{"compound": "TlInB2O6", "space_group": "R-3, rhombohedral", "method": "LDA", "remark": "doubtful: it includes the strain energy of another functional's geometry", "formation energy referenced to the R-3c phases of InBO3 and TlBO3 [meV atom⁻¹]": -2.104}